{"compound": "Li2AgAsS4", "space_group": "I-42m", "method": "WC", "remark": "doubtful: it includes the strain energy of another functional's geometry", "formation energy [eV per atom]": -0.6}